First-principles data

Calculations on a neutral In vacancy in Zr10Ni4Pt6In6Sb3Te (space group P1) (In-rich) with DFT (r2SCAN) yield a ΔEf of 3.38 eV.
With DFT (r2SCAN), we obtain for the neutral nickel vacancy in CoNiSi (cobalt nickel silicide) (space group P6₃/mmc) (Ni-rich) a ΔEf of 0.78 eV.
With DFT (r2SCAN), we obtain for a neutral N vacancy in Li13Zn11N12 (space group P1) (N-rich) a ΔEf of 0.47 eV.
Calculations on a neutral La vacancy in La2N2S (space group C2/c) (La-rich) with DFT (r2SCAN) yield a ΔEf of 5.11 eV.
With r2SCAN+rVV10, we obtain for the neutral indium vacancy in HgIn₂Se₄ (mercury indium selenide) (space group I-4) (In-rich) a ΔEf of 3.63 eV.
Calculations on a neutral O vacancy in Nb2Mo3O14 (space group Pmn21) (O-rich) with DFT (r2SCAN) yield a ΔEf of 2.41 eV.
Calculations on the neutral lithium vacancy in Li₃Ag₉Te₂ (lithium silver telluride) (space group P2₁/m) (Li-rich) with DFT (r2SCAN) (remark: relaxed again into space group P4/nmm) yield a ΔEf of 1.35 eV.
Calculations on a neutral O vacancy in K2BiNbO6 (space group Fm-3m) (O-rich) with DFT (r2SCAN) yield a ΔEf of 1.26 eV.
Calculations on the neutral nitrogen vacancy in NiMoN₂ (nickel molybdenum nitride) (space group P6₃/mmc) (N-rich) with DFT (r2SCAN) yield a ΔEf of 1.84 eV.
Calculations on the neutral beryllium vacancy in Be₂SeTe (space group I-42d) (Be-rich) with DFT (r2SCAN) yield a ΔEf of 2.95 eV.
With r2SCAN+rVV10, we obtain for a neutral Se vacancy in Y5Al3Se12 (space group Ia-3d) (Se-rich) a ΔEf of 3.19 eV.
With r2SCAN+U, we obtain for the neutral oxygen vacancy in Al₇AsCdMn₁₂O₄₈Si₁₁ (space group P1) (O-rich) a ΔEf of 1.94 eV.
With DFT (r2SCAN), we obtain for the neutral copper vacancy in Cs₂CuMnS₂Se₂ (space group Fdd2) (Cu-rich) a ΔEf of 1.76 eV.
Calculations on the neutral nickel vacancy in Ta-Ni-Pd compound TaNi₂Pd (space group P4/nmm) (Ni-rich) with DFT (r2SCAN) yield a ΔEf of 1.65 eV.
With r2SCAN+rVV10, we obtain for a neutral In vacancy in spinel CdIn2Se4 (space group Fd-3m) (In-rich) a ΔEf of 4.03 eV.
Calculations on the neutral nickel vacancy in CoNiGe (cobalt nickel germanide) (space group P6₃/mmc) (Ni-rich) with DFT (r2SCAN) yield a ΔEf of 0.27 eV.